DFT results

compound; space group; case; functional; remark; result; observed
Rb₂KNaAu₄Se₂S₂; Imm2; -; PBEsol+D3; -; average electron effective mass 0.35 m_0; -
NbNi₄; I4/m; -; rev-vdW-DF2; -; density of states within about 0.2 eV of the Fermi energy 1.169 states/eV per atom; -
Ti₃WN₂; Imm2; -; WC; -; calculated band gap 0.00 eV; -
alpha-PbO2-type GeO₂; -; -; r2SCAN; -; ε(0) 13.0; GeO2 (phase not stated): static permittivity 7.44 (in the basal plane, 298 K, infrared)
GdRu₂; Fd3̄m; -; PBEsol; not the ground state; volume 17.4 Å^3/atom; -
CuNiAgIn₂; Cm; -; SCAN+rVV10; -; density of states within about 0.4 eV of the Fermi energy 0.411 states/eV per atom; -
ScZnAlO4; R3m; -; r2SCAN; doubtful; m_h* (harmonic average over directions) 1.822 m_0; -
Hf₂TaNbS₄Se₄; C2/m; -; r2SCAN+D3(BJ); without LO-TO splitting; highest Γ-point phonon frequency 338 cm^-1; -
Sr₃CaAu; Pm3̄m; -; WC; -; density of states within about 0.2 eV of the Fermi energy 0.848 states/eV per atom; -
SrGaScS₄; P4/nbm; -; HSE06; -; "C13 15.91 GPa; C33 118.7 GPa; C44 11.99 GPa; Hill-averaged Poisson ratio 0.286; polycrystalline longitudinal sound velocity 4.253 km/s; transverse acoustic velocity v_T in polycrystalline form 2.327 km/s"; -
NaIn₂SbTe₂; I4̄m2; -; rev-vdW-DF2; -; volume 38.4 Å^3/atom; -
NaBC; P-6m2; -; PBEsol; -; calculated band gap 0.44 eV; -
Ca₃BBiO₃; P6₃/mmc; -; SCAN+rVV10; -; m_h* (harmonic average over directions) 0.507 m_0; -
ScGaAl2O6; R3m; -; r2SCAN; -; ε(0) 16.0; -
Ti₆HfSiC₄; P6̄m2; at the lattice parameters of Ti₆AlSiC₄; vdW-DF2; -; density of states within about 0.4 eV of the Fermi energy 0.490 states/eV per atom; -
Na2MoBr6; R-3; -1.5% uniaxial strain along [11-20]; r2SCAN; -; "density of states within about 0.2 eV of the Fermi energy 0.382 states/eV per atom; spin polarization P close to the Fermi level 100 %; largest atomic spin magnetic moment 1.685 μ_B"; -
SiSSe; Cmmm; -; rev-vdW-DF2; -; "lattice constant b 9.988 Å; unit-cell parameter c 3.525 Å; crystal density 3.143 g/cm3; ⟨d_NN⟩ 2.203 Å; shortest Si–X distance (X in the first shell) 2.149 Å; maximum first-shell Si–neighbour separation r_max 2.313 Å"; SiSSe (phase not stated): density 2.63 g/cm³ (orthorhombic, shock-synthesised)
Ga2Al3P2As3; R3m; -; rSCAN; -; formation energy -0.60 eV per atom; -
orthorhombic KNbO₃; -; -; DD-RSH-CAM; -; calculated lowest direct band-gap energy E_dir 5.426 eV; -
MgHg₂Zn₂Se₅; I4̄m2; -; vdW-DF-cx; -; formation energy -0.54 eV per atom; -
Cu₃AsTe₄; P4̄3m; 0.5 GPa; LAK; -; calculated band gap 0.00 eV; -
MgTiRhGa; F4̄3m; -; TM; -; volume 14.8 Å^3/atom; -
MgZnCuInS₄; I4̄; +6.75% [001]/[110] shear strain; PBEsol; -; "strain-induced change in total energy 10.83 meV per atom; τ_shear 2.474 GPa"; -
Cs₂MgI₂Br₂; I4/mmm; -; PBEsol; -; formation energy -1.70 eV per atom; -